Computed values

compound; case; theory; remark; +3/+1 CTL referenced to the VBM of amorphous InGaZnO4 [eV]
Ga_i near the amorphous SiO2/amorphous InGaZnO4 interface, model 2; 2.3 Å deep in the amorphous SiO2 measured from interface #2, number of O bonds 4 for charge +3 e and 1 for charge +1 e; r²SCAN; "one site in one model; not converged with the cell's size; its depth differs with its charge; the same calculation in HSE06 missed its lab check"; 1.44